DFT results

## bare Ta(110), Cl atom (bonded to 3 Ta of the surface) of the adsorbed product of the step HfCl4 → HfCl3* + Cl*, coverage 0.81 per nm²
r2SCAN+rVV10 results
remark: the product may have lower forms
shortest bond length Cl-Ta (to the surface): 2.52 Å
longest bond length Cl-Ta (to the surface): 2.75 Å
height above the adsorbate-free surface's top heavy atom: 1.8 Å